When Ag3NbSeTe3 [Ima2] is calculated with DFT-r2SCAN, the energy relative to the R3m order is 2.668 meV/atom.

When WMo3Se8 [Pm, monoclinic] is calculated with HSE06+D3, the energy relative to the R3m order is 0.717 meV/atom.

We ran PBEsol+D3 on BaSr3O3 [Imm2] (remark: doubtful: it includes the strain energy of another functional's geometry) and found that its energy relative to the R3m order is -2.024 meV/atom.

When Rb3NbSe3Te [Cmc21] (Cm order with 40% unlike pairs) is calculated with MS2 (remark: doubtful: it includes the strain energy of another functional's geometry), the energy relative to the R3m order is -0.102 meV/atom.